Relaxed structures from a DFT study of Ge on S's site in Zn4SeS3 (P-43m)

They can include metastable forms and reference structures, such as a clean host or a free molecule. Learned potentials proposed many of the starting structures, and made any amorphous part.

A periodic cell (GeS17Se6Zn24, charge +2), relaxed in r2SCAN:
48
Lattice="-5.4591 -5.4591 5.4591 -5.4591 5.4591 5.4591 -5.4591 0 -10.9182" pbc="T T T"
Zn -7.396 1.417 -6.895
Zn -9.661 4.164 -6.708
Se -5.383 0.24 -5.797
S -8.031 -2.677 -5.542
S -8.343 2.779 -5.376
Se -10.996 -0.109 -5.335
Se -10.99 -5.225 -5.138
Zn -6.709 -1.294 -4.218
Zn -8.987 -4.041 -4.03
Zn -9.609 1.384 -4.011
S -8.057 0.057 -2.872
Ge -10.907 -3.363 -2.715
S -2.727 -0.01 -2.733
S -10.917 2.77 -2.733
Zn -12.231 1.388 -1.457
Zn -9.42 4.06 -1.483
Zn -4.055 -1.402 -1.412
Zn -6.797 1.441 -1.428
Zn -9.049 -1.209 -1.283
Se -10.839 -0.106 -0.143
S -8.035 -2.78 -0.027
Se -5.488 -0.016 -0.02
S -8.164 2.734 -0.044
Zn -9.433 -4.071 1.337
Zn -12.18 -1.517 1.312
Zn -9.47 1.37 1.334
Zn -6.83 -1.388 1.444
Zn -6.864 4.055 1.401
Zn -1.493 -1.397 1.471
Zn -4.222 1.406 1.457
S -10.854 2.775 2.599
S -10.833 -2.79 2.667
S -13.386 -0.114 2.702
S -2.989 -0.116 2.747
S -8.188 -0.002 2.729
S -5.545 -2.783 2.78
S -5.519 2.777 2.848
Zn -9.551 -1.393 4.007
Zn -12.151 1.404 3.996
Zn -6.937 -4.068 4.115
Zn -4.195 -1.52 4.138
Zn -6.902 1.377 4.118
S -8.339 -2.778 5.476
Se -10.883 -0.016 5.474
S -8.213 2.74 5.493
Zn -7.331 -1.2 6.722
Zn -9.578 1.448 6.879
S -8.319 0.058 8.317

A periodic cell (GeS35Se12Zn48, charge -2), relaxed in r2SCAN:
96
Lattice="5.4591 10.9182 5.4591 5.4591 5.4591 -10.9182 -5.4591 10.9182 -5.4591" pbc="T T T"
Zn 1.383 17.798 -14.945
S 0.012 13.65 -13.643
Zn 1.407 15.01 -12.313
Zn 4.018 17.776 -12.317
S 2.725 13.645 -10.924
Se -0.018 16.326 -10.876
Se 5.451 16.37 -10.919
S 2.765 19.116 -10.872
Se 5.464 21.85 -10.91
Zn 1.397 17.765 -9.555
Zn 4.086 9.487 -9.48
Zn 1.397 12.333 -9.52
Zn -1.396 14.957 -9.485
Zn 4.056 14.958 -9.528
Zn 6.852 17.754 -9.515
Zn 4.064 20.431 -9.51
S 0.023 8.175 -8.195
Ge 5.462 8.177 -8.185
S 2.694 10.965 -8.2
S 0.005 13.632 -8.185
S 5.453 13.631 -8.193
S 2.732 16.362 -8.194
S 8.185 16.362 -8.19
S 5.455 19.088 -8.194
S 8.182 21.836 -8.188
S 2.739 21.85 -8.177
Zn 4.082 6.875 -6.886
Zn 1.456 9.511 -6.864
Zn 6.836 9.497 -6.892
Zn -1.377 12.296 -6.872
Zn 4.063 12.275 -6.853
Zn 1.393 14.965 -6.871
Zn 6.851 14.95 -6.866
Zn 4.066 17.748 -6.87
Zn 1.393 20.432 -6.881
Zn 6.846 20.413 -6.878
Zn 4.07 23.252 -6.851
Zn 9.529 17.763 -6.829
Se 0.014 10.896 -5.471
S -2.681 13.629 -5.51
S 2.716 13.639 -5.46
Se -0.01 16.364 -5.477
Se 5.465 16.361 -5.458
S 2.735 19.098 -5.481
S 8.156 19.103 -5.509
Se 5.466 21.837 -5.472
S 2.69 8.171 -5.404
Se 5.48 10.959 -5.408
S 8.194 13.65 -5.448
S 2.721 24.551 -5.442
Zn -1.383 9.497 -4.074
Zn 4.056 9.519 -4.09
Zn 1.383 12.309 -4.057
Zn -1.441 14.975 -4.057
Zn 4.047 14.962 -4.075
Zn 9.53 15.005 -4.053
Zn 1.406 17.747 -4.095
Zn 6.912 17.76 -4.062
Zn 4.086 20.411 -4.082
Zn 1.396 6.852 -4.03
Zn 6.847 12.35 -4.025
S 0.028 19.096 -2.778
S 2.754 21.808 -2.75
S 2.721 5.442 -2.72
S 0 8.189 -2.734
S 5.459 8.184 -2.741
S -2.679 10.862 -2.739
S 2.711 10.911 -2.723
S -0.012 13.646 -2.728
S 5.416 13.65 -2.696
S 8.143 16.309 -2.713
S -2.68 16.436 -2.722
S 2.726 16.365 -2.734
Zn 1.394 4.052 -1.355
Zn -1.398 6.881 -1.411
Zn 4.052 6.854 -1.42
Zn 1.385 9.508 -1.401
Zn 4.032 12.297 -1.392
Zn 1.378 14.973 -1.401
Zn 6.835 14.954 -1.385
Zn -1.374 17.812 -1.407
Zn 4.081 17.759 -1.415
Zn 1.405 20.41 -1.433
Se -0.026 5.492 -0.038
S 2.728 8.184 -0.009
Se 5.46 10.911 0
S 2.714 13.641 0.005
Se 5.448 16.364 0.021
S 2.744 19.084 -0.023
Se 0.027 21.783 -0.045
Zn 1.392 6.819 1.391
Zn 4.049 9.506 1.389
Zn 6.864 12.304 1.418
Zn 4.045 14.964 1.411
Zn 1.412 17.784 1.405
S 5.46 13.64 2.733

A periodic cell (GeS35Se12Zn48, atomic moments summing to 1.2 μB), relaxed in r2SCAN:
96
Lattice="5.4591 10.9182 5.4591 5.4591 5.4591 -10.9182 -5.4591 10.9182 -5.4591" pbc="T T T"
Se 0.046 16.434 -16.314
S 2.727 10.919 -13.626
S -0.002 13.666 -13.638
Zn 4.065 12.3 -12.282
Zn 1.394 15.006 -12.314
Se -0.04 16.431 -10.965
Se 5.437 10.875 -10.864
S 2.72 13.66 -10.926
S 2.808 19.095 -10.869
Zn 3.88 9.5 -9.503
Zn 1.369 12.361 -9.536
Zn -1.403 15.016 -9.532
Zn 4.065 14.97 -9.532
Zn 1.392 17.782 -9.543
Zn 6.872 17.775 -9.502
Zn 4.091 20.46 -9.498
Zn 6.87 23.249 -9.492
Ge 5.461 8.205 -8.188
S -2.72 10.934 -8.188
S 2.657 10.967 -8.187
S 5.461 13.637 -8.197
S -0.004 13.692 -8.208
S 2.726 16.378 -8.224
S 5.457 19.103 -8.19
S 2.723 21.847 -8.2
Zn 3.875 6.868 -6.869
Zn 1.36 9.531 -6.865
Zn 7.05 9.501 -6.869
Zn -1.366 12.326 -6.891
Zn 4.071 12.295 -6.869
Zn 1.417 14.988 -6.873
Zn 6.851 14.974 -6.872
Zn 4.038 17.777 -6.882
Zn 1.393 20.439 -6.874
Zn 6.814 20.452 -6.87
Zn 4.038 23.257 -6.867
Zn 9.536 17.782 -6.826
S 2.72 2.745 -5.453
S -2.733 8.193 -5.451
Se 5.489 10.867 -5.515
S 2.73 13.632 -5.477
S -2.658 13.683 -5.497
S 8.2 13.664 -5.463
Se 0.032 16.395 -5.471
Se 5.425 16.363 -5.481
S 2.727 19.113 -5.473
S 8.115 19.093 -5.502
Se 5.436 21.86 -5.462
S 2.655 8.207 -5.424
Se -0.011 10.93 -5.445
Zn -1.376 9.484 -4.057
Zn 4.063 9.513 -4.086
Zn 1.414 12.315 -4.053
Zn 6.85 12.306 -4.095
Zn -1.348 14.996 -4.064
Zn 4.039 14.964 -4.071
Zn 9.528 15.003 -4.055
Zn 1.412 17.79 -4.053
Zn 6.812 17.766 -4.079
Zn 4.044 20.441 -4.072
Zn 1.368 6.832 -4.043
Zn -3.862 12.341 -4.035
S 8.111 16.338 -2.75
S -0.001 2.737 -2.718
S 2.72 5.467 -2.721
S -0.001 8.159 -2.707
S 5.459 8.194 -2.746
S -2.653 10.885 -2.694
S 2.736 10.901 -2.739
S 5.436 13.62 -2.749
S 0.022 13.652 -2.723
S -2.65 16.427 -2.737
S 2.73 16.377 -2.732
S 0.034 19.146 -2.723
S 5.437 19.107 -2.737
Zn 1.392 4.067 -1.381
Zn 4.071 6.862 -1.41
Zn 1.414 9.497 -1.408
Zn -1.349 12.313 -1.374
Zn 4.044 12.302 -1.4
Zn 6.816 14.941 -1.396
Zn 1.408 14.991 -1.388
Zn -1.354 17.82 -1.394
Zn 4.04 17.778 -1.4
Zn 1.407 20.479 -1.374
S 2.742 8.179 0.001
Se 0.039 10.899 0.011
Se 5.461 10.922 -0.002
S 2.727 13.645 0.004
Se 0.02 16.4 0.012
Se 5.435 16.367 0.001
Zn 1.407 6.845 1.401
Zn 4.061 9.524 1.4
Zn 6.859 12.326 1.41
Zn 4.043 14.973 1.414
S 2.748 10.923 2.749

A periodic cell (GeS35Se12Zn48, charge +2), relaxed in r2SCAN:
96
Lattice="5.4591 10.9182 5.4591 5.4591 5.4591 -10.9182 -5.4591 10.9182 -5.4591" pbc="T T T"
S 2.742 10.923 -13.609
S 0.009 13.658 -13.649
Zn 1.444 14.962 -12.353
Zn 4.1 12.26 -12.263
Zn 1.825 20.681 -12.111
Se -0.002 16.525 -11.135
Se -0.024 10.964 -10.911
S 2.779 13.659 -10.929
S 2.837 19.064 -10.919
Se 5.514 10.778 -10.81
Se 5.425 5.739 -10.596
Zn 3.721 9.632 -9.672
Zn 1.402 12.378 -9.562
Zn -1.39 15.035 -9.622
Zn 1.391 17.799 -9.56
Zn 4.11 14.996 -9.531
Zn 4.117 20.457 -9.507
Zn 6.879 23.236 -9.494
Ge 5.404 7.606 -8.616
S 0.052 13.756 -8.278
S 2.738 16.402 -8.259
S -2.713 10.976 -8.155
S 2.685 10.963 -8.171
S 5.5 13.656 -8.202
S 0.03 19.118 -8.21
S 5.467 19.1 -8.201
S 2.736 21.842 -8.225
Zn -1.262 12.352 -6.961
Zn 3.679 6.789 -6.909
Zn 1.353 9.526 -6.871
Zn 4.104 12.348 -6.888
Zn 1.459 15.015 -6.88
Zn 6.88 15.004 -6.859
Zn 4.032 17.795 -6.886
Zn 1.42 20.461 -6.865
Zn 6.772 20.491 -6.895
Zn 4.034 23.249 -6.884
Zn 9.516 17.829 -6.843
Se 5.481 10.849 -5.551
S -2.505 13.737 -5.562
S 2.672 8.205 -5.458
Se 0.025 10.937 -5.465
S 2.749 13.636 -5.493
S 8.206 13.656 -5.473
Se 0.106 16.45 -5.461
Se 5.401 16.356 -5.509
S 2.75 19.147 -5.464
S 8.054 19.088 -5.509
S -2.711 8.218 -5.408
Zn 1.396 6.809 -4.052
Zn -1.248 9.43 -4.053
Zn 4.086 9.488 -4.077
Zn 1.462 12.3 -4.069
Zn 6.856 12.303 -4.096
Zn -1.224 15.022 -4.076
Zn 4.035 14.973 -4.07
Zn 6.728 17.758 -4.091
Zn 4.053 20.468 -4.053
Zn -3.402 12.403 -3.99
Zn 9.471 14.951 -4.015
Zn 1.451 17.853 -4.013
S 5.416 13.592 -2.775
S 7.988 16.277 -2.78
S -2.589 16.431 -2.775
S 0.018 2.739 -2.708
S 2.783 5.464 -2.745
S 0.078 8.108 -2.66
S -2.497 10.817 -2.668
S 2.767 10.882 -2.748
S 0.09 13.653 -2.732
S 2.744 16.391 -2.723
S 5.428 19.123 -2.726
S 0.077 19.227 -2.643
Zn 1.459 4.046 -1.44
Zn 4.114 6.867 -1.402
Zn 1.478 9.491 -1.382
Zn -1.226 12.302 -1.375
Zn 4.061 12.281 -1.396
Zn 6.734 14.897 -1.377
Zn 1.457 14.981 -1.376
Zn -1.302 17.848 -1.382
Zn 4.041 17.788 -1.389
Zn 1.49 20.537 -1.299
S 2.79 8.166 0.027
Se 0.116 10.902 0.036
Se 5.49 10.929 0.004
S 2.77 13.643 0.01
S 8.18 13.666 -0.018
Se 0.046 16.389 0.002
Se 5.426 16.375 0.014
Zn 1.431 6.87 1.413
Zn 4.106 9.537 1.413
Zn 1.468 12.332 1.432
Zn 6.87 12.335 1.408
Zn 4.052 14.977 1.426
S 2.791 10.928 2.77

A periodic cell (GeS35Se12Zn48, charge +4), relaxed in r2SCAN:
96
Lattice="5.4591 10.9182 5.4591 5.4591 5.4591 -10.9182 -5.4591 10.9182 -5.4591" pbc="T T T"
Zn 1.37 14.989 -12.359
Zn 4.035 12.345 -12.34
Zn 1.774 20.755 -12.001
Se -0.001 10.928 -10.909
S -2.726 13.639 -10.911
S 2.737 13.684 -10.914
Se 0.018 16.377 -10.9
S 2.748 19.053 -10.913
S 2.837 8.23 -10.782
Se 5.368 10.825 -10.808
Zn 2.46 10.531 -10.557
Zn 1.22 12.647 -9.554
Zn 6.854 12.349 -9.483
Zn -1.457 15.001 -9.498
Zn 4.089 15.04 -9.488
Zn 1.379 17.801 -9.47
Zn 4.047 20.433 -9.531
Ge 4.444 9.151 -9.13
S 2.813 10.83 -8.23
S -2.735 10.926 -8.182
S 5.474 13.684 -8.193
S 2.71 16.38 -8.188
S 8.192 16.393 -8.171
S 5.394 19.011 -8.25
S 0.002 19.107 -8.155
S 2.73 21.823 -8.188
S 5.471 24.564 -8.204
S -0.061 13.725 -8.098
Zn 6.609 20.536 -7.218
Zn 4.003 23.305 -6.934
Zn 1.35 9.477 -6.832
Zn -1.398 12.277 -6.849
Zn 4.139 12.408 -6.838
Zn 1.43 15.027 -6.794
Zn 6.881 14.995 -6.838
Zn 4.005 17.752 -6.82
Zn 1.389 20.451 -6.835
Zn 3.683 6.516 -6.537
S -2.731 8.205 -5.466
Se 5.426 10.888 -5.47
S 2.738 13.63 -5.471
S 8.181 13.632 -5.463
S -2.705 13.683 -5.455
Se 5.463 16.388 -5.465
S 2.728 19.123 -5.454
S 2.698 8.204 -5.416
Se 0.021 10.916 -5.444
Se 0.012 16.399 -5.428
Se 10.871 16.39 -5.438
Zn -3.693 11.975 -4.369
Zn -1.352 9.453 -4.061
Zn 9.5 14.931 -4.059
Zn 4.059 14.979 -4.066
Zn 1.352 6.823 -4.028
Zn 4.075 9.495 -3.998
Zn 1.431 12.309 -4.045
Zn 6.853 12.318 -4.046
Zn -1.321 14.96 -4.037
Zn 1.412 17.791 -4.036
Zn 6.784 17.762 -4.014
Zn 4.004 20.389 -4.008
S 0.015 2.741 -2.753
S 8.134 16.331 -2.756
S -2.69 16.396 -2.766
S 2.704 5.474 -2.684
S 0.01 8.154 -2.677
S -2.664 10.882 -2.701
S 2.732 10.894 -2.727
S 0.045 13.645 -2.726
S 5.429 13.615 -2.749
S 2.735 16.375 -2.74
S -0.001 19.129 -2.736
S 5.437 19.109 -2.711
Zn 1.388 4.033 -1.419
Zn 4.072 6.859 -1.364
Zn 1.435 9.511 -1.375
Zn -1.327 12.332 -1.416
Zn 4.045 12.296 -1.4
Zn 6.792 14.899 -1.4
Zn 1.428 14.992 -1.399
Zn -1.353 17.815 -1.4
Zn 4.027 17.755 -1.394
Zn 1.382 20.431 -1.414
S 2.713 8.16 0.02
Se 0.014 10.907 -0.013
Se 5.438 10.912 0.003
S 2.729 13.643 -0.006
Se -0.006 16.361 -0.005
Se 5.458 16.371 -0.012
Zn 4.082 14.942 1.349
Zn 1.381 17.802 1.336
Zn 4.043 9.517 1.395
Zn 1.438 12.283 1.357
Zn 6.851 12.284 1.377
S 2.736 16.381 2.706
Zn 4.117 12.311 3.972

A periodic cell (GeS35Se12Zn48, charge -1, atomic moments summing to 0.6 μB), relaxed in r2SCAN:
96
Lattice="5.4591 10.9182 5.4591 5.4591 5.4591 -10.9182 -5.4591 10.9182 -5.4591" pbc="T T T"
S 0.007 13.674 -13.645
S 2.752 21.846 -13.614
Zn 4.051 12.316 -12.301
Zn 1.405 15.032 -12.322
Zn 4.056 17.749 -12.316
Se 0.001 10.932 -10.926
Se 5.425 10.903 -10.919
S 2.717 13.661 -10.929
Se -0.03 16.389 -10.922
S 2.818 19.07 -10.827
Zn 3.981 9.385 -9.583
Zn 1.419 12.321 -9.52
Zn 6.854 12.262 -9.515
Zn -1.394 14.989 -9.521
Zn 4.062 14.952 -9.521
Zn 1.395 17.75 -9.526
Zn 6.863 17.758 -9.508
Zn 4.09 20.444 -9.482
S 2.708 5.453 -8.159
Ge 5.466 8.188 -8.19
S 2.723 10.914 -8.218
S 0.013 13.648 -8.216
S 5.457 13.617 -8.191
S 2.732 16.351 -8.188
S 0 19.102 -8.19
S 5.459 19.085 -8.186
S 2.739 21.849 -8.175
S 8.18 21.843 -8.191
Zn 1.404 9.529 -6.881
Zn -1.361 12.303 -6.907
Zn 4.067 12.262 -6.86
Zn 1.401 14.95 -6.864
Zn 6.846 14.95 -6.867
Zn 4.058 17.748 -6.866
Zn 1.398 20.43 -6.871
Zn 6.83 20.44 -6.89
Zn 4.065 23.268 -6.856
Zn 3.981 6.982 -6.803
Zn 6.932 9.405 -6.792
S -2.634 13.682 -5.559
S 8.103 19.057 -5.554
S 2.721 2.736 -5.453
Se -5.416 10.918 -5.461
Se 0.002 10.919 -5.464
S 2.729 13.621 -5.46
Se 5.447 16.348 -5.46
Se 0.023 16.369 -5.464
S 2.737 19.097 -5.472
S 2.631 8.223 -5.374
Se 5.494 10.915 -5.441
S 8.202 13.664 -5.447
Zn -1.396 9.517 -4.063
Zn 4.062 9.525 -4.073
Zn 6.863 12.329 -4.05
Zn -3.975 12.441 -4.118
Zn -1.411 14.996 -4.054
Zn 4.048 14.953 -4.065
Zn 6.866 17.746 -4.062
Zn 1.412 17.771 -4.062
Zn 4.067 20.427 -4.08
Zn 1.359 6.849 -4.016
Zn 1.4 12.305 -4.048
Zn 9.527 15.028 -4.049
S -2.706 10.917 -2.757
S 2.74 21.826 -2.75
S 2.718 5.455 -2.728
S -0.026 8.187 -2.715
S 2.723 10.905 -2.712
S -0.008 13.642 -2.731
S 5.439 13.636 -2.714
S 2.727 16.364 -2.73
S 0.015 19.102 -2.743
S 5.46 19.096 -2.744
Zn 1.381 4.062 -1.391
Zn 4.066 6.838 -1.406
Zn 1.392 9.492 -1.394
Zn 4.046 12.301 -1.389
Zn 1.381 14.971 -1.402
Zn 6.844 14.972 -1.408
Zn -1.39 17.792 -1.396
Zn 4.063 17.77 -1.411
Zn 1.395 20.436 -1.411
S 2.729 8.159 -0.003
Se 0.01 10.899 0.011
Se 5.459 10.907 0.003
S 2.714 13.641 0.003
Se 0.01 16.389 0.01
Se 5.446 16.371 0.008
S 2.737 19.103 -0.014
Zn 4.052 9.492 1.388
Zn 6.861 12.318 1.406
Zn 4.04 14.97 1.399
Zn 1.404 17.801 1.403
S 2.729 10.886 2.723
S 5.445 13.638 2.727
Zn 4.067 12.276 4.066

A periodic cell (GeS35Se12Zn48, charge +1, atomic moments summing to 0.6 μB), relaxed in r2SCAN:
96
Lattice="5.4591 10.9182 5.4591 5.4591 5.4591 -10.9182 -5.4591 10.9182 -5.4591" pbc="T T T"
Se 0.037 16.423 -16.32
S 2.741 10.906 -13.625
S 0.008 13.667 -13.638
Zn 1.41 15.003 -12.331
Zn 1.647 20.474 -12.28
Zn 4.043 12.239 -12.229
Se -0.028 16.561 -11.093
S 2.721 13.66 -10.915
S 2.837 19.094 -10.875
Se 5.446 10.748 -10.75
Zn -1.422 15.058 -9.602
Zn 3.738 9.455 -9.479
Zn 6.88 12.293 -9.494
Zn 1.356 12.363 -9.536
Zn 4.08 14.971 -9.528
Zn 1.412 17.807 -9.545
Zn 4.108 20.463 -9.484
Zn 6.876 23.246 -9.495
S -0.016 13.74 -8.254
Ge 5.57 8.207 -8.186
S -2.715 10.935 -8.187
S 2.635 10.963 -8.155
S 5.469 13.631 -8.2
S 2.718 16.377 -8.236
S 0.013 19.105 -8.193
S 5.468 19.091 -8.19
S 2.734 21.848 -8.189
Zn 3.727 6.9 -6.914
Zn -1.345 12.338 -6.918
Zn 4.084 12.301 -6.87
Zn 1.43 14.984 -6.875
Zn 6.862 14.965 -6.872
Zn 4.032 17.777 -6.891
Zn 1.407 20.446 -6.864
Zn 6.812 20.45 -6.877
Zn 4.055 23.253 -6.864
Zn 1.314 9.541 -6.843
S 2.724 2.749 -5.474
Se 5.505 10.878 -5.509
S 2.734 13.622 -5.483
S -2.638 13.671 -5.5
S 8.206 13.663 -5.454
Se 5.404 16.341 -5.509
Se 0.051 16.392 -5.468
S 8.094 19.05 -5.507
S 2.731 19.107 -5.474
Se 5.441 21.847 -5.459
S -2.72 8.191 -5.445
S 2.642 8.235 -5.418
Se -0.031 10.944 -5.432
Zn 4.097 9.522 -4.069
Zn -3.815 12.268 -4.097
Zn 1.418 12.312 -4.055
Zn 6.875 12.312 -4.073
Zn -1.326 14.992 -4.07
Zn 4.043 14.954 -4.07
Zn 9.533 14.988 -4.053
Zn 6.744 17.746 -4.099
Zn 4.038 20.436 -4.074
Zn 1.363 6.825 -4.034
Zn -1.341 9.444 -4.043
Zn 1.422 17.79 -4.047
S 5.434 13.606 -2.752
S 8.078 16.334 -2.785
S 0 2.723 -2.721
S 2.731 5.461 -2.722
S 0 8.112 -2.651
S -2.624 10.868 -2.709
S 2.738 10.887 -2.742
S 0.034 13.653 -2.722
S -2.613 16.43 -2.732
S 2.736 16.367 -2.736
S 0.044 19.139 -2.715
S 5.427 19.105 -2.732
Zn 1.399 4.034 -1.397
Zn 4.089 6.854 -1.394
Zn 1.432 9.478 -1.391
Zn -1.323 12.302 -1.388
Zn 4.053 12.282 -1.396
Zn 6.791 14.933 -1.403
Zn 1.426 14.98 -1.381
Zn -1.327 17.829 -1.361
Zn 4.036 17.767 -1.397
Zn 1.422 20.468 -1.378
S 2.749 8.155 0.02
Se 0.049 10.891 0.011
Se 5.476 10.919 0.006
S 2.74 13.63 0.004
Se 0.037 16.387 0.022
Se 5.439 16.368 0
Zn 4.08 9.511 1.401
Zn 1.424 12.306 1.415
Zn 6.87 12.322 1.407
Zn 4.047 14.959 1.405
S 2.753 10.9 2.74
Zn 4.077 12.298 4.068

A periodic cell (GeS35Se12Zn48, charge +3, atomic moments summing to 0.5 μB), relaxed in r2SCAN:
96
Lattice="5.4591 10.9182 5.4591 5.4591 5.4591 -10.9182 -5.4591 10.9182 -5.4591" pbc="T T T"
Zn 1.356 14.996 -12.334
Zn 1.922 20.771 -12.044
Se 5.425 5.469 -10.881
S 2.742 13.689 -10.92
Se -0.013 16.435 -10.931
Se 5.477 16.368 -10.891
S 2.772 19.066 -10.88
Se 5.469 21.842 -10.899
Zn 3.691 9.814 -10.043
Zn 1.157 12.582 -9.749
Zn 6.861 12.381 -9.5
Zn -1.435 15.007 -9.54
Zn 4.057 15.024 -9.492
Zn 1.365 17.788 -9.467
Zn 4.105 20.436 -9.488
Zn 6.869 23.244 -9.506
S 2.71 5.492 -8.161
S -2.727 10.946 -8.166
S -0.009 13.7 -8.172
S 5.463 13.666 -8.173
S 2.724 16.404 -8.178
S 5.444 19.075 -8.196
S 2.723 21.8 -8.177
S 8.182 21.832 -8.18
S 5.448 24.547 -8.162
S -0.004 19.101 -8.138
S 2.941 10.613 -8.006
Ge 4.81 9.179 -7.458
Zn -1.376 12.322 -6.884
Zn 6.806 20.426 -6.941
Zn 1.26 9.402 -6.751
Zn 4.101 12.424 -6.821
Zn 1.422 15.013 -6.847
Zn 6.87 15.011 -6.839
Zn 4.047 17.794 -6.825
Zn 1.386 20.437 -6.806
Zn 4.044 23.207 -6.841
Zn 3.825 6.829 -6.65
Se 5.394 10.761 -5.468
S 2.719 13.63 -5.454
S -2.687 13.692 -5.461
Se 5.436 16.367 -5.453
S 8.101 19.025 -5.533
S 2.732 24.562 -5.464
S -2.735 8.199 -5.441
Se -0.008 10.946 -5.44
S 8.192 13.653 -5.445
Se 0.023 16.382 -5.438
S 2.733 19.121 -5.435
Se 5.458 21.789 -5.433
S 2.563 8.16 -5.267
Zn -3.683 11.999 -4.373
Zn -1.369 9.475 -4.065
Zn 4.045 14.985 -4.051
Zn 1.409 12.308 -4.033
Zn -1.312 14.956 -4.04
Zn 9.511 14.974 -3.992
Zn 1.417 17.783 -4.038
Zn 6.786 17.754 -4.028
Zn 4.024 20.43 -4.005
Zn 1.283 6.754 -3.926
Zn 3.956 9.425 -3.898
Zn 6.982 12.407 -3.937
S -2.617 16.479 -2.774
S 2.737 5.441 -2.69
S -0.018 8.203 -2.683
S -2.681 10.897 -2.69
S 2.725 10.935 -2.689
S 0.028 13.642 -2.7
S 5.447 13.622 -2.745
S 2.724 16.364 -2.718
S 5.413 19.081 -2.706
S 0.044 19.153 -2.725
Zn 1.396 4.026 -1.432
Zn 4.064 6.838 -1.359
Zn -1.425 6.874 -1.427
Zn 1.409 9.519 -1.363
Zn -1.327 12.307 -1.387
Zn 4.069 12.316 -1.361
Zn 1.418 14.982 -1.368
Zn 6.833 14.959 -1.387
Zn 4.018 17.748 -1.37
Zn -1.302 17.859 -1.376
Zn 1.418 20.46 -1.384
Se 0.048 5.497 -0.029
S 2.747 8.193 0.012
Se 5.473 10.939 0.019
S 2.728 13.64 0.015
Se 5.434 16.351 0.012
Zn 4.08 9.529 1.399
Zn 1.421 12.311 1.411
Zn 6.872 12.325 1.411
Zn 4.037 14.961 1.398
S 2.741 10.902 2.733
S 5.459 13.648 2.726
Zn 4.085 12.301 4.007

A periodic cell (GeS35Se12Zn48, charge +2), relaxed in r2SCAN:
96
Lattice="5.4591 10.9182 5.4591 5.4591 5.4591 -10.9182 -5.4591 10.9182 -5.4591" pbc="T T T"
S 2.732 10.908 -13.583
S -0.028 13.654 -13.619
S 2.781 16.361 -13.529
Zn 1.358 14.951 -12.289
Zn 1.751 20.503 -12.347
Zn 3.984 12.277 -12.207
S 2.713 13.66 -10.863
Se -0.033 16.435 -10.94
S 2.778 19.094 -10.898
Se 5.497 21.855 -10.865
Se 5.442 5.617 -10.758
Se 5.514 10.68 -10.577
Zn 1.261 12.405 -9.541
Zn -1.467 15.012 -9.51
Zn 4.075 15.003 -9.498
Zn 1.377 17.82 -9.501
Zn 6.873 17.784 -9.49
Zn 4.058 20.475 -9.502
Zn 6.871 23.248 -9.461
Zn 3.418 9.432 -9.443
Ge 5.524 8.811 -8.608
S 5.463 13.646 -8.18
S -0.045 13.739 -8.174
S 2.708 16.396 -8.22
S 5.405 19.098 -8.218
S 2.682 21.852 -8.212
S -2.738 10.976 -8.141
S 2.513 11.028 -8.131
S 8.202 16.394 -8.145
Zn -1.341 12.324 -6.862
Zn 4.034 12.335 -6.883
Zn 1.418 15.014 -6.852
Zn 4.016 17.79 -6.868
Zn 6.706 20.484 -6.916
Zn 3.977 23.262 -6.86
Zn 1.268 9.539 -6.811
Zn 6.849 14.995 -6.849
Zn 9.498 17.826 -6.837
Zn 1.385 20.462 -6.845
Zn 3.632 6.595 -6.593
Se 5.462 10.799 -5.635
S 7.959 19.061 -5.558
S 2.707 13.629 -5.466
Se 5.375 16.346 -5.482
S 2.72 19.136 -5.457
Se 5.376 21.877 -5.46
S -2.744 8.229 -5.386
S 2.622 8.223 -5.405
Se -0.052 10.916 -5.364
S -2.599 13.709 -5.431
S 8.194 13.682 -5.441
Se 0.067 16.437 -5.439
Zn 4.078 9.506 -4.075
Zn -3.693 12.198 -4.15
Zn 6.837 12.289 -4.131
Zn 3.998 14.974 -4.051
Zn 6.682 17.766 -4.072
Zn 1.324 6.823 -3.989
Zn 1.414 12.313 -4.036
Zn -1.257 15.041 -4.012
Zn 9.503 14.986 -4.006
Zn 1.428 17.842 -4.001
Zn 4 20.47 -4.045
Zn -1.379 9.456 -3.949
S 5.407 13.589 -2.786
S 8.06 16.364 -2.77
S -0.001 2.767 -2.667
S 2.704 5.484 -2.669
S 5.448 8.21 -2.721
S 2.748 10.892 -2.739
S 0.052 13.657 -2.688
S 2.721 16.394 -2.697
S -2.521 16.511 -2.705
S 5.384 19.131 -2.703
S 0.064 19.219 -2.66
S -0.013 8.11 -2.587
Zn 4.083 6.869 -1.365
Zn 1.445 9.506 -1.372
Zn 4.044 12.293 -1.381
Zn 6.751 14.922 -1.422
Zn 4.014 17.799 -1.351
Zn 1.43 4.045 -1.349
Zn -1.301 12.329 -1.34
Zn 1.429 14.99 -1.349
Zn -1.271 17.891 -1.314
Zn 1.425 20.542 -1.299
S 2.756 8.189 0.039
Se 0.053 10.898 0.03
Se 5.46 10.937 0.03
S 2.745 13.645 0.033
S 8.133 13.685 0.006
Se 5.424 16.376 0.012
Zn 4.07 9.544 1.437
Zn 6.834 12.348 1.434
Zn 4.054 14.979 1.435
Zn 1.477 6.892 1.475
